tetragonal CaNiSb2(100) (No. 129), 10.8 Å film
functional: LDA
work function: 4.37 eV